Calculated properties

compound & symmetry & system & theory & remark & result \\
\hline
polar orthorhombic Hf$_{0.5}$Zr$_{0.5}$O$_{2}$ (space group Pca2₁) & - & (111) film at +3% biaxial strain, one quasi-random Hf16Zr16O64 cell, uniform polarization reversal with oxygen crossing the cation planes, through Pbcm & r2SCAN+rVV10 & not checked against measurements & barrier height for polarization switching 175.8 meV per formula unit; half the switched polarization along c 74.4 μC cm⁻²; spontaneous polarization along the film normal 41.9 μC cm⁻² \\
cubic metallic rhodium & Fm$\bar{3}$m, No. 225 & substitutional Zr on the Rh site at the maximum of the generalized stacking fault energy (GSFE) curve for 1/6[11$\bar{2}$] slip on the (111) plane & RPBE on r2SCAN geometries & not checked against measurements & segregation energy at the site closest to the fault plane (negative = bound) -0.126 eV; ΔE$_{seg}$ (most favorable site near the fault, negative = segregation favored) -0.135 eV \\